compound  symmetry  case  method  result
orthorhombic CrHf₂N₃  Immm, No. 71  -  r2SCAN+rVV10  density of states within about 0.2 eV of the Fermi energy 0.245 states/eV per atom; spin polarization near EF -10.93 %; largest local spin magnetic moment μ_spin 2.688 μB
rhombohedral Al₃Pd₄Ti  R-3m, No. 166  (11-20)-oriented surface, 4.3 Å slab  r2SCAN  density of states within about 0.2 eV of the Fermi energy 0.690 states/eV per atom
trigonal NOTi₆  P-31c, No. 163  (10-10)-oriented surface, 8.9 Å slab  PBEsol  density of states within about 0.2 eV of the Fermi energy 0.861 states/eV per atom
orthorhombic AsNiSc₂  Amm2, No. 38  (010)-oriented surface, 3.7 Å slab  r2SCAN  density of states within about 0.2 eV of the Fermi energy 1.081 states/eV per atom
hexagonal CoIrTa  P6₃/mmc, No. 194  -  HISS+SOC  density of states within about 0.2 eV of the Fermi energy 0.391 states/eV per atom
cubic Al (aluminium)  P4₁32, No. 213  (001)-oriented surface, 8.7 Å slab  HSE06  density of states within about 0.2 eV of the Fermi energy 0.333 states/eV per atom
BaPdZn2  R3m  (11-20) surface, 8.8 Å film  r2SCAN  density of states within about 0.2 eV of the Fermi energy 0.588 states/eV per atom
MoIrAl  Imma  -  r2SCAN+SOC  density of states within about 0.2 eV of the Fermi energy 0.674 states/eV per atom
hexagonal AgPd₃  P6₃/mmc, No. 194  (0001)-oriented surface, 6.9 Å slab  HSE06  density of states within about 0.2 eV of the Fermi energy 0.364 states/eV per atom
Co₄Cu  -  (110) slab, approximately 12 Å thick, {210} in cubic notation, with platinum replacing the outermost cobalt  PBEsol  density of states within about 0.2 eV of the Fermi energy 1.075 states/eV per atom; spin polarization near EF -69.11 %; largest local spin magnetic moment μ_spin 1.885 μB
Fe3Co4  I4/mmm  -  PBEsol  density of states within about 0.2 eV of the Fermi energy 0.640 states/eV per atom; spin polarization near EF -56.22 %; arithmetic mean of the Voigt and Reuss shear moduli 110.3 GPa; Young's modulus (Voigt–Reuss–Hill average) 284.1 GPa; c11 317.0 GPa; c12 176.6 GPa
trigonal NiRh₂Zn₃  P-3m1, No. 164  (10-10)-oriented surface, 3.6 Å slab  PBEsol  density of states within about 0.2 eV of the Fermi energy 1.468 states/eV per atom